Simulation summary

Within PBE0-D3(BJ)//ωB97X-D3(BJ), gaseous RhOCl2 (name: dichlorooxorhodium) (remark: not checked against measurements; a ground state's spin is unsure) is found to have an ionization energy (adiabatic) of 10.34 eV. gaseous BMeCl2 (name: dichloro(methyl)borane) was studied in r2SCAN-D4//ωB97X-D3(BJ), where its ionization energy (adiabatic) equals 10.57 eV.